Computed values

compound	space group	functional	highest infrared-active longitudinal optical mode frequency [1/cm]
Ag2ZnGeTe4	I-4	r2SCAN and r2SCAN+rVV10	223